Calculated properties

At the DFT (r2SCAN) level, PdF4 [I-4, tetragonal] shows a density of 4.29 g/cm³, an energy above competing phases of 41 meV/atom and a cohesive energy of 2.84 eV/atom.
At the hybrid DFT (HSE06) level, MnFe2Se4 [I-42m, tetragonal] shows a calculated band gap of 1.3 eV.
At the DFT (r2SCAN) level, KSrTe4 [P4/nbm] shows a density of 4.74 g/cm³, an energy above competing phases of 36 meV/atom, a cohesive energy of 2.97 eV/atom and a states at Fermi level of 0.22 per eV per atom.
At the PBEsol, harmonic level, Sr3Al2C12 [P-6m2, hexagonal] (element: C) shows a lowest optical phonon at Γ (negative if imaginary) by PBEsol of 51 cm⁻¹, a highest phonon at Γ without the LO shift by PBEsol of 1480 cm⁻¹, a lowest phonon among the waves that double the cell (negative if imaginary) by PBEsol of 27 cm⁻¹, a most imaginary phonon (negative, or 0 if there is none) by PBEsol of 0 cm⁻¹, a top of the phonon spectrum by PBEsol of 1480 cm⁻¹ and a mean phonon frequency by PBEsol of 650 cm⁻¹.